Calculated properties

Calculations on monoclinic Cd3ZnS4 (Pm) with DFT (r2SCAN) yield a mean distance from the S site to its 4 nearest neighbours of 2.497 Å.